formula & space group & case & functional & remark & result \\
\hline
In5Bi3 & #140 & after r2SCAN structural relaxation & PBEsol & without dispersion, so weakly bound layers or chains may lie too far apart & ρλ along the a axis at constant λ 16.2 ×10⁻¹⁶ Ω m²; ρ₀λ product along c (constant mean free path approximation) 22.5 ×10⁻¹⁶ Ω m²; resistivity-mean free path product ρλ in the constant-λ approximation (from the orientationally averaged conductivity) 17.9 ×10⁻¹⁶ Ω m² \\
YPd2Ga & Pnma & r2SCAN structure, axes c < b < a & HSE06 & - & ρλ along the a axis at constant λ 19.5 ×10⁻¹⁶ Ω m²; product of bulk resistivity and electron mean free path for current along b, with constant mean free path 11.3 ×10⁻¹⁶ Ω m²; ρ₀λ product along c (constant mean free path approximation) 22.6 ×10⁻¹⁶ Ω m²; resistivity-mean free path product ρλ in the constant-λ approximation (from the orientationally averaged conductivity) 16.3 ×10⁻¹⁶ Ω m² \\
Al3Ir & P63/mmc & r2SCAN structure & r²SCAN+SOC & - & ρλ along the a axis at constant λ 35.5 ×10⁻¹⁶ Ω m²; ρ₀λ product along c (constant mean free path approximation) 19.9 ×10⁻¹⁶ Ω m²; resistivity-mean free path product ρλ in the constant-λ approximation (from the orientationally averaged conductivity) 28.1 ×10⁻¹⁶ Ω m² \\
ZrAu3 & #59 & with b the longer of the a and b axes & r²SCAN+SOC & not checked against measurements & ρλ along the a axis at constant λ 19.0 ×10⁻¹⁶ Ω m²; product of bulk resistivity and electron mean free path for current along b, with constant mean free path 10.4 ×10⁻¹⁶ Ω m²; ρ₀λ product along c (constant mean free path approximation) 20.9 ×10⁻¹⁶ Ω m²; (ρ₀λ)_avg, average over transport directions, constant mean free path 15.2 ×10⁻¹⁶ Ω m² \\
SrHg2 & P6/mmm & r2SCAN structure & LAK & the lattice has imaginary phonons at 295 K in one or more functionals & ρλ along the a axis at constant λ 16.6 ×10⁻¹⁶ Ω m²; ρ₀λ product along c (constant mean free path approximation) 17.4 ×10⁻¹⁶ Ω m²; resistivity-mean free path product ρλ in the constant-λ approximation (from the orientationally averaged conductivity) 16.9 ×10⁻¹⁶ Ω m² \\
SrNiGe2 & #63 & r²SCAN meta-GGA geometry, axes labelled b, a, c from longest to shortest & r2SCAN & - & ρλ along the a axis at constant λ 13.5 ×10⁻¹⁶ Ω m²; product of bulk resistivity and electron mean free path for current along b, with constant mean free path 23.7 ×10⁻¹⁶ Ω m²; ρ₀λ product along c (constant mean free path approximation) 9.84 ×10⁻¹⁶ Ω m²; resistivity-mean free path product ρλ in the constant-λ approximation (from the orientationally averaged conductivity) 13.8 ×10⁻¹⁶ Ω m² \\
LiCaPb & P-6m2 & r2SCAN structure & PBEsol & - & ρλ along the a axis at constant λ 33.6 ×10⁻¹⁶ Ω m²; ρ₀λ product along c (constant mean free path approximation) 38.7 ×10⁻¹⁶ Ω m²; resistivity-mean free path product ρλ in the constant-λ approximation (from the orientationally averaged conductivity) 35.1 ×10⁻¹⁶ Ω m² \\
Ca2AgSi3 & #69 & relaxed using the r2SCAN functional, a the shortest axis and c the longest & HSE06 & - & ρλ along the a axis at constant λ 46.2 ×10⁻¹⁶ Ω m²; product of bulk resistivity and electron mean free path for current along b, with constant mean free path 98.7 ×10⁻¹⁶ Ω m²; ρ₀λ product along c (constant mean free path approximation) 76.0 ×10⁻¹⁶ Ω m²; resistivity-mean free path product ρλ in the constant-λ approximation (from the orientationally averaged conductivity) 66.7 ×10⁻¹⁶ Ω m² \\
Cu3Au-type TiIr3 & - & - & RPBE & not checked against measurements & ρ₀λ figure of merit in the constant-mean-free-path approximation 7.95 ×10⁻¹⁶ Ω m² \\
rhombohedral Ni3Se2 & R32 & r2SCAN structure & PBEsol & - & ρλ along the a axis at constant λ 18.9 ×10⁻¹⁶ Ω m²; ρ₀λ product along c (constant mean free path approximation) 19.0 ×10⁻¹⁶ Ω m²; resistivity-mean free path product ρλ in the constant-λ approximation (from the orientationally averaged conductivity) 18.9 ×10⁻¹⁶ Ω m² \\
Pd2Tl & Pnma & r2SCAN structure, axes b < a < c & r2SCAN & - & ρλ along the a axis at constant λ 30.8 ×10⁻¹⁶ Ω m²; product of bulk resistivity and electron mean free path for current along b, with constant mean free path 12.5 ×10⁻¹⁶ Ω m²; ρ₀λ product along c (constant mean free path approximation) 10.6 ×10⁻¹⁶ Ω m²; resistivity-mean free path product ρλ in the constant-λ approximation (from the orientationally averaged conductivity) 14.5 ×10⁻¹⁶ Ω m² \\
AuCu3-type YSn3 & Pm-3m & - & r²SCAN+SOC & not checked against measurements; the phonons aren't converged & ρ₀λ figure of merit in the constant-mean-free-path approximation 9.58 ×10⁻¹⁶ Ω m² \\
Li2AuSn & #216 & after r2SCAN structural relaxation & r²SCAN+SOC & - & ρ₀λ figure of merit in the constant-mean-free-path approximation 12.4 ×10⁻¹⁶ Ω m² \\
Sc3PbC & #221 & after r2SCAN structural relaxation & r2SCAN & - & ρ₀λ figure of merit in the constant-mean-free-path approximation 20.1 ×10⁻¹⁶ Ω m² \\
YRh3C & #221 & after r2SCAN structural relaxation & PBEsol & - & ρ₀λ figure of merit in the constant-mean-free-path approximation 74.5 ×10⁻¹⁶ Ω m² \\
MgAg2In & #225 & - & r²SCAN+SOC & not checked against measurements; the lattice has imaginary phonons at 295 K in one or more functionals & ρ₀λ figure of merit in the constant-mean-free-path approximation 12.2 ×10⁻¹⁶ Ω m² \\
BaPb3-type YAl3 & - & after r2SCAN structural relaxation & r2SCAN & - & ρλ along the a axis at constant λ 19.8 ×10⁻¹⁶ Ω m²; ρ₀λ product along c (constant mean free path approximation) 17.9 ×10⁻¹⁶ Ω m²; resistivity-mean free path product ρλ in the constant-λ approximation (from the orientationally averaged conductivity) 19.1 ×10⁻¹⁶ Ω m² \\
Os2Al3 & #139 & - & PBEsol & not checked against measurements & ρλ along the a axis at constant λ 11.6 ×10⁻¹⁶ Ω m²; ρ₀λ product along c (constant mean free path approximation) 38.0 ×10⁻¹⁶ Ω m²; (ρ₀λ)_avg, average over transport directions, constant mean free path 15.1 ×10⁻¹⁶ Ω m² \\
W2As3 & C2/m & r2SCAN structure, axes b < c < a & r2SCAN & - & resistivity-mean free path product ρλ in the constant-λ approximation (from the orientationally averaged conductivity) 29.8 ×10⁻¹⁶ Ω m² \\
CaCu5-type LaCu5 & - & after r2SCAN structural relaxation & LAK & - & ρλ along the a axis at constant λ 13.8 ×10⁻¹⁶ Ω m²; ρ₀λ product along c (constant mean free path approximation) 6.74 ×10⁻¹⁶ Ω m²; resistivity-mean free path product ρλ in the constant-λ approximation (from the orientationally averaged conductivity) 10.2 ×10⁻¹⁶ Ω m² \\
SrAuIn & Pnma & r2SCAN structure, axes b < a < c & HSE06 & - & ρλ along the a axis at constant λ 37.5 ×10⁻¹⁶ Ω m²; product of bulk resistivity and electron mean free path for current along b, with constant mean free path 22.7 ×10⁻¹⁶ Ω m²; ρ₀λ product along c (constant mean free path approximation) 24.0 ×10⁻¹⁶ Ω m²; resistivity-mean free path product ρλ in the constant-λ approximation (from the orientationally averaged conductivity) 26.7 ×10⁻¹⁶ Ω m² \\
Zr2Ni2Sn & #136 & after r2SCAN structural relaxation & LAK & - & ρλ along the a axis at constant λ 32.1 ×10⁻¹⁶ Ω m²; ρ₀λ product along c (constant mean free path approximation) 19.0 ×10⁻¹⁶ Ω m²; resistivity-mean free path product ρλ in the constant-λ approximation (from the orientationally averaged conductivity) 26.1 ×10⁻¹⁶ Ω m² \\
RbGa7 & R-3m & r2SCAN structure & PBEsol & - & ρλ along the a axis at constant λ 31.9 ×10⁻¹⁶ Ω m²; ρ₀λ product along c (constant mean free path approximation) 168 ×10⁻¹⁶ Ω m²; resistivity-mean free path product ρλ in the constant-λ approximation (from the orientationally averaged conductivity) 43.7 ×10⁻¹⁶ Ω m² \\
LuB4 & P4/mbm & r2SCAN structure & HSE06 & - & ρλ along the a axis at constant λ 42.3 ×10⁻¹⁶ Ω m²; ρ₀λ product along c (constant mean free path approximation) 18.8 ×10⁻¹⁶ Ω m²; resistivity-mean free path product ρλ in the constant-λ approximation (from the orientationally averaged conductivity) 29.8 ×10⁻¹⁶ Ω m² \\
Nb4CoSi & #124 & after r2SCAN structural relaxation & PBEsol & - & ρλ along the a axis at constant λ 18.1 ×10⁻¹⁶ Ω m²; ρ₀λ product along c (constant mean free path approximation) 12.3 ×10⁻¹⁶ Ω m²; resistivity-mean free path product ρλ in the constant-λ approximation (from the orientationally averaged conductivity) 15.7 ×10⁻¹⁶ Ω m² \\
Y4PtGa12 & #229 & after r2SCAN structural relaxation & PBEsol & - & ρ₀λ figure of merit in the constant-mean-free-path approximation 26.8 ×10⁻¹⁶ Ω m² \\
HfPdGe & #11 & crystal structure from r2SCAN, cell edges b, a, c in order of increasing length & PBEsol & - & resistivity-mean free path product ρλ in the constant-λ approximation (from the orientationally averaged conductivity) 49.3 ×10⁻¹⁶ Ω m² \\
KZrS2 & #166 & after r2SCAN structural relaxation & PBEsol & the lattice has imaginary phonons at 295 K in one or more functionals & ρλ along the a axis at constant λ 13.7 ×10⁻¹⁶ Ω m²; ρ₀λ product along c (constant mean free path approximation) 204 ×10⁻¹⁶ Ω m²; resistivity-mean free path product ρλ in the constant-λ approximation (from the orientationally averaged conductivity) 19.9 ×10⁻¹⁶ Ω m² \\
B20 RhSi & #198 & - & r²SCAN+SOC & not checked against measurements & ρ₀λ figure of merit in the constant-mean-free-path approximation 78.1 ×10⁻¹⁶ Ω m² \\
ScOs3B4 & #63 & r2SCAN-optimized geometry with lattice parameters a < c < b & r2SCAN & - & ρλ along the a axis at constant λ 20.6 ×10⁻¹⁶ Ω m²; product of bulk resistivity and electron mean free path for current along b, with constant mean free path 333 ×10⁻¹⁶ Ω m²; ρ₀λ product along c (constant mean free path approximation) 17.5 ×10⁻¹⁶ Ω m²; resistivity-mean free path product ρλ in the constant-λ approximation (from the orientationally averaged conductivity) 27.6 ×10⁻¹⁶ Ω m² \\
LuPd2Si & Pnma & r2SCAN structure, axes c < b < a & LAK & - & ρλ along the a axis at constant λ 35.3 ×10⁻¹⁶ Ω m²; product of bulk resistivity and electron mean free path for current along b, with constant mean free path 17.8 ×10⁻¹⁶ Ω m²; ρ₀λ product along c (constant mean free path approximation) 46.2 ×10⁻¹⁶ Ω m²; resistivity-mean free path product ρλ in the constant-λ approximation (from the orientationally averaged conductivity) 28.3 ×10⁻¹⁶ Ω m² \\
KNb4O5F & #123 & after r2SCAN structural relaxation & r²SCAN+SOC & - & ρλ along the a axis at constant λ 24.9 ×10⁻¹⁶ Ω m²; ρ₀λ product along c (constant mean free path approximation) 185 ×10⁻¹⁶ Ω m²; resistivity-mean free path product ρλ in the constant-λ approximation (from the orientationally averaged conductivity) 35.0 ×10⁻¹⁶ Ω m² \\